Computed values

Within rMS-RPBEl, tetragonal PdTeI(001) in P4$_2$/mmc (11.2 Å film) (remark: doubtful: it includes the strain energy of another functional's geometry) is found to have a surface energy of 0.04 J/m².
tetragonal MgPt$_2$Al(100) in I4/mmm (10.2 Å film) was studied in vdW-DF3-opt2 (remark: doubtful: it includes the strain energy of another functional's geometry), where its surface energy equals 1.58 J/m².
tetragonal MoCo$_2$Ni(100) in I-4m2 (5.3 Å film) was studied in hybrid DFT (HSE06) (remark: doubtful: it includes the strain energy of another functional's geometry), where its surface energy equals 2.41 J/m².
Within vdW-DF2, tetragonal MnAuZn$_2$(100) in I-4m2 (8.0 Å film) (remark: doubtful: it includes the strain energy of another functional's geometry) is found to have a surface energy of 1.05 J/m².
orthorhombic HfAs(010) in Cmcm (9.7 Å film) was studied in DFT (r2SCAN), where its surface energy equals 1.18 J/m².
Within MACE-MPA-0 (machine-learned potential), the (010) surface of Rh2Ni in Pmmn (9.2 Å film) is found to have a surface energy of 2.28 J/m².
monoclinic Na$_5$Cl$_4$Br(110) in C2/m (7.6 Å film) was studied in DFT (r2SCAN), where its surface energy equals 0.44 J/m².
Within DFT (PBEsol), tetragonal HfPd$_2$Si$_2$(100) in I4/mmm (7.8 Å film) is found to have a surface energy of 1.97 J/m².
Within PET-OMat-S (machine-learned potential), tetragonal LaAg$_2$Si$_2$(100) in I4/mmm (4.3 Å film) is found to have a surface energy of 1.15 J/m².
rhombohedral Na$_2$Li$_2$CaBi$_2$(11-20) in R-3m (12.3 Å film) was studied in MS0 (remark: doubtful: it includes the strain energy of another functional's geometry), where its surface energy equals 0.48 J/m².
Within DFT (PBEsol), hexagonal LaIrSn(10-10) in P-62m (6.4 Å film) is found to have a surface energy of 1.22 J/m².
tetragonal NbSn$_2$(100) in I4/mmm (5.4 Å film) was studied in HSEsol (remark: doubtful: it includes the strain energy of another functional's geometry), where its surface energy equals 1.50 J/m².
The (110) surface of Zr4N in Cmce (8.4 Å film) was studied in PET-OMat-S (machine-learned potential), where its surface energy equals 1.89 J/m².
Within PET-OMat-S (machine-learned potential), monoclinic Nb$_4$Pt(100) in C2/m (13.2 Å film) is found to have a surface energy of 2.74 J/m².
tetragonal TaAu$_2$Cu(110) in P4mm (10.1 Å film) was studied in rev-vdW-DF2 (remark: doubtful: it includes the strain energy of another functional's geometry), where its surface energy equals 1.80 J/m².
hexagonal Ta(0001) in P6$_3$/mmc (9.3 Å film) was studied in r²SCAN+D3(BJ)+SOC, where its surface energy equals 4.12 J/m². In experiments on Ta (Im-3m), the mean surface energy is 2.5 J/m² (solid at melting point).